Simulation summary

## BaSbS2F (P4/nmm)
r2SCAN meta-GGA results
distance to the next valence band: 0.00 eV

## SnTl2As2O6 (P-3m1)
r2SCAN+rVV10 results
distance to the next valence band: 0.00 eV